Q: What does r²SCAN+rVV10//rev-vdW-DF2 give for CHC-covered Sc/Si-terminated ScSi(010) (c < a < b setting) (1.16 nm² cell) (remark: not checked against measurements)?
A: The mean formation energy per adsorbate (0.9 per nm², against CH4(g) and H2(g)) is 3.29 eV, the mean formation energy per adsorbate (1.7 per nm², against CH4(g) and H2(g)) is 3.24 eV, the mean formation energy per adsorbate (2.6 per nm², against CH4(g) and H2(g)) is 3.41 eV, the mean formation energy per adsorbate (4.3 per nm², against CH4(g) and H2(g)) is 3.58 eV, the mean formation energy per adsorbate (5.2 per nm², against CH4(g) and H2(g)) is 3.64 eV and the mean formation energy per adsorbate (6.0 per nm², against CH4(g) and H2(g)) is 3.69 eV.

Q: What does rev-vdW-DF2 give for an adlayer of MeCp on Ir(111) (1.61 nm² cell) (remark: not checked against measurements)?
A: The mean formation energy per adsorbate (0.6 per nm², against CH4(g) and H2(g)) is 4.04 eV, the mean formation energy per adsorbate (1.2 per nm², against CH4(g) and H2(g)) is 4.15 eV, the mean formation energy per adsorbate (1.9 per nm², against CH4(g) and H2(g)) is 4.23 eV, the mean formation energy per adsorbate (2.5 per nm², against CH4(g) and H2(g)) is 4.32 eV and the mean formation energy per adsorbate (3.1 per nm², against CH4(g) and H2(g)) is 4.93 eV.

Q: What does RPBE//rev-vdW-DF2 give for a layer of Br adatoms on the Mo/N-terminated β-Mo₂N(001) surface (1.08 nm² cell) (remark: not checked against measurements)?
A: The mean formation energy per adsorbate (8.3 per nm², against Br2(g)) is -1.50 eV, the mean formation energy per adsorbate (9.3 per nm², against Br2(g)) is -1.36 eV and the mean formation energy per adsorbate (11.1 per nm², against Br2(g)) is -0.89 eV.

Q: What does rev-vdW-DF2 give for an adlayer of SiCl on the Si termination of CoSi₂(111) (1.12 nm² cell) (remark: not checked against measurements)?
A: The mean formation energy per adsorbate (0.9 per nm², against SiH4(g), HCl(g) and H2(g)) is -1.47 eV, the mean formation energy per adsorbate (5.4 per nm², against SiH4(g), HCl(g) and H2(g)) is -1.61 eV, the mean formation energy per adsorbate (8.1 per nm², against SiH4(g), HCl(g) and H2(g)) is -1.59 eV and the mean formation energy per adsorbate (9.9 per nm², against SiH4(g), HCl(g) and H2(g)) is -1.15 eV.

Task: estimate the rev-vdW-DF2 result for an adlayer of CHC on Si-terminated HfSi(210) (axes b < c < a) (1.07 nm² cell) (remark: not checked against measurements).
Answer: mean formation energy per adsorbate (6.5 per nm², against CH4(g) and H2(g)) 3.16 eV, mean formation energy per adsorbate (7.5 per nm², against CH4(g) and H2(g)) 3.22 eV and mean formation energy per adsorbate (8.4 per nm², against CH4(g) and H2(g)) 3.43 eV

Q: What does rev-vdW-DF2 give for Al(CH₃) adsorbed on W(110) (1.14 nm² cell) (remark: not checked against measurements)?
A: The mean formation energy per adsorbate (0.9 per nm², against Al(s), CH4(g) and H2(g)) is -0.79 eV, the mean formation energy per adsorbate (5.3 per nm², against Al(s), CH4(g) and H2(g)) is -0.98 eV, the mean formation energy per adsorbate (7.0 per nm², against Al(s), CH4(g) and H2(g)) is -1.00 eV, the mean formation energy per adsorbate (8.8 per nm², against Al(s), CH4(g) and H2(g)) is -0.95 eV and the mean formation energy per adsorbate (10.5 per nm², against Al(s), CH4(g) and H2(g)) is -0.74 eV.

Task: estimate the r²SCAN+rVV10//rev-vdW-DF2 result for surface-bound Al(CH₃) on the Al-terminated (001) plane of theta-phase CuAl₂ (1.46 nm² cell) (remark: not checked against measurements).
Answer: mean formation energy per adsorbate (0.7 per nm², against Al(s), CH4(g) and H2(g)) 0.44 eV and mean formation energy per adsorbate (9.6 per nm², against Al(s), CH4(g) and H2(g)) 0.40 eV

Q: What does r²SCAN+rVV10//rev-vdW-DF2 give for an adlayer of SiH3 on Co(0001) (0.85 nm² cell) (remark: not checked against measurements)?
A: The mean formation energy per adsorbate (1.2 per nm², against SiH4(g) and H2(g)) is -1.66 eV and the mean formation energy per adsorbate (2.4 per nm², against SiH4(g) and H2(g)) is -1.60 eV.